Calculated properties

When trigonal Be$_{61}$La$_4$Si$_6$ (space group P321) is calculated with r²SCAN, the shear modulus is 114 GPa and the Young's modulus is 254 GPa.